HfGe2O6 (Pbcn) | HSE06 hybrid DFT | theoretical least direct gap 5.01 eV | theoretical band gap with spin-orbit coupling 5.01 eV | density 7.88 g/cm³ | energy above competing phases 38 meV/atom
Y6AgS4 (C2/m), elements: metals | r2SCAN meta-GGA (remark: another defect is cheaper) | energy of the cheapest swap of two unlike atoms 4.52 eV
Ti2Ga(11-20) (P6_3/mmc) | r2SCAN meta-GGA | work function 4.4 eV
HfSe5 (Cmcm) | HSE06 hybrid DFT (remark: without spin-orbit coupling) | theoretical band gap 0.0 eV
Mg2C3 (C2/m) | r2SCAN meta-GGA | magnetic moment 0.0 μB/atom
Mo2Ni6P3(001) (Pmmn), no spin | r2SCAN meta-GGA | surface energy 2.0 J/m2
orthorhombic BiSbSe3 (Pnma), start: r²SCAN | G₀W₀@r2SCAN | least direct gap by G0W0 from r2SCAN 1.44 eV | excess of the least direct gap over the band gap by G0W0 from r2SCAN 0.07 eV
Al4B6O15 (R3) | HSE06 hybrid DFT | theoretical band gap 7.8 eV